First-principles data

Q: What does optB88-vdW//rev-vdW-DF2 give for flake-C13 adsorbed on Rh(211) (flake-C13: three fused rings of six bare carbon atoms, around one that they share) (remark: the same calculation in rev-vdW-DF2 missed its lab check)?
A: The energy of formation from CH$_4$(g) and H$_2$(g) is 20.38 eV.

Q: What does DFT-PBEsol give for Ruddlesden-Popper-type Sr$_2$TiO$_4$ ((001) epilayer with -1% biaxial strain, sp. gr. I4/mmm) (remark: not checked against measurements)?
A: The strain energy E$_{strain}$ relative to the zero-stress cell is 16.7 meV per formula unit and the average in-plane stress (tensile positive) is -2.9 GPa.